Simulation summary

When HgZrTeO6 in P-31c is calculated with r²SCAN, the mercury electric field gradient (V_zz) is 1.64 ×10²¹ V/m², the EFG asymmetry parameter η at the Hg site is 0.00, the Hg NQCC (absolute value) is 15.3 MHz and the highest-frequency Hg NQR line is 7.67 MHz.
When Ir2NbGa in P4/mmm is calculated with r²SCAN, the iridium electric field gradient (V_zz) is 4.64 ×10²¹ V/m², the EFG asymmetry parameter η at the Ir site is 0.00, the Ir NQCC (absolute value) is 91.6 MHz, the highest-frequency Ir NQR line is 45.8 MHz and the niobium electric field gradient (V_zz) is -0.27 ×10²¹ V/m².
When Sc6AuAl3 in P2_1/m is calculated with r²SCAN, the gold electric field gradient (V_zz) is -15.3 ×10²¹ V/m², the EFG asymmetry parameter η at the Au site is 0.81, the Au NQCC (absolute value) is 202 MHz and the highest-frequency Au NQR line is 111 MHz.
When BaPdAuIn2 in P4/nmm is calculated with r²SCAN, the gold electric field gradient (V_zz) is -3.58 ×10²¹ V/m², the EFG asymmetry parameter η at the Au site is 0.00, the Au NQCC (absolute value) is 47.3 MHz and the highest-frequency Au NQR line is 23.7 MHz.
We ran r²SCAN on ScAu6Si2 in P4/mmm and found that its silicon electric field gradient (V_zz) is -0.73 ×10²¹ V/m².
When Ti3CoPt2 in P4/mmm is calculated with r²SCAN, the platinum electric field gradient (V_zz) is -9.64 ×10²¹ V/m² and the EFG asymmetry parameter η at the Pt site is 0.00.
When Sc2Ir2O7 in Fd-3m is calculated with r²SCAN, the iridium electric field gradient (V_zz) is -6.51 ×10²¹ V/m² and the EFG asymmetry parameter η at the Ir site is 0.00.
When Ni3Pd2Pt in P-1 is calculated with r²SCAN, the platinum electric field gradient (V_zz) is -2.65 ×10²¹ V/m² and the EFG asymmetry parameter η at the Pt site is 0.46.
We ran r²SCAN on BaSrAuZn in Amm2 and found that its gold electric field gradient (V_zz) is -16.4 ×10²¹ V/m², its EFG asymmetry parameter η at the Au site is 0.30, its Au NQCC (absolute value) is 217 MHz and its highest-frequency Au NQR line is 110 MHz.
When Pd2Pt2Cu in Immm is calculated with r²SCAN, the platinum electric field gradient (V_zz) is -2.90 ×10²¹ V/m² and the EFG asymmetry parameter η at the Pt site is 0.04.
We ran r²SCAN on Pt4B in R-3m and found that its boron electric field gradient (V_zz) is -0.34 ×10²¹ V/m², its B NQCC (absolute value) is 0.336 MHz and its highest-frequency B NQR line is 0.168 MHz.
We ran r²SCAN on La2PtZn3Al4 in P-4m2 and found that its platinum electric field gradient (V_zz) is -13.2 ×10²¹ V/m² and its EFG asymmetry parameter η at the Pt site is 0.00.
When MgZr3PdPt2In2 in Amm2 is calculated with r²SCAN, the platinum electric field gradient (V_zz) is 32.0 ×10²¹ V/m² and the EFG asymmetry parameter η at the Pt site is 0.40.
We ran r²SCAN on Ca3AuZn in C2/m and found that its gold electric field gradient (V_zz) is -5.15 ×10²¹ V/m², its EFG asymmetry parameter η at the Au site is 0.10, its Au NQCC (absolute value) is 68.1 MHz and its highest-frequency Au NQR line is 34.1 MHz.
We ran r2SCAN+rVV10 on BaSrPtAl in R3m and found that its platinum electric field gradient (V_zz) is 14.0 ×10²¹ V/m² and its EFG asymmetry parameter η at the Pt site is 0.00.
We ran r²SCAN on La6Ru2RhAu in R3 and found that its gold electric field gradient (V_zz) is -16.9 ×10²¹ V/m², its EFG asymmetry parameter η at the Au site is 0.00, its Au NQCC (absolute value) is 224 MHz and its highest-frequency Au NQR line is 112 MHz.
We ran r²SCAN on La2Pd4AuZn3 in P-4m2 and found that its gold electric field gradient (V_zz) is 0.02 ×10²¹ V/m².
We ran r²SCAN on MgPdAuGa in Pmmm and found that its gold electric field gradient (V_zz) is 12.8 ×10²¹ V/m², its EFG asymmetry parameter η at the Au site is 0.00, its Au NQCC (absolute value) is 169 MHz and its highest-frequency Au NQR line is 84.6 MHz.
We ran r²SCAN on LaPd8Pt4 in I4/mmm and found that its platinum electric field gradient (V_zz) is 5.38 ×10²¹ V/m² and its EFG asymmetry parameter η at the Pt site is 0.13.
We ran r²SCAN on SrMg2Au2Ge2 in R-3m and found that its gold electric field gradient (V_zz) is 21.3 ×10²¹ V/m², its EFG asymmetry parameter η at the Au site is 0.00, its Au NQCC (absolute value) is 282 MHz and its highest-frequency Au NQR line is 141 MHz.
We ran r²SCAN on Gd6IrO12 in R-3 and found that its iridium electric field gradient (V_zz) is 8.24 ×10²¹ V/m² and its EFG asymmetry parameter η at the Ir site is 0.00.
When Ca2Au in Pnma is calculated with r²SCAN, the gold electric field gradient (V_zz) is -6.95 ×10²¹ V/m², the EFG asymmetry parameter η at the Au site is 0.01, the Au NQCC (absolute value) is 92.0 MHz and the highest-frequency Au NQR line is 46.0 MHz.
When Tb7IrBr12 in R-3 is calculated with r2SCAN+rVV10, the iridium electric field gradient (V_zz) is -0.74 ×10²¹ V/m², the EFG asymmetry parameter η at the Ir site is 0.00, the Ir NQCC (absolute value) is 14.6 MHz and the highest-frequency Ir NQR line is 7.30 MHz.
When Ca2AuSb in Amm2 is calculated with r2SCAN+rVV10, the gold electric field gradient (V_zz) is 37.1 ×10²¹ V/m², the EFG asymmetry parameter η at the Au site is 0.22, the Au NQCC (absolute value) is 491 MHz and the highest-frequency Au NQR line is 248 MHz.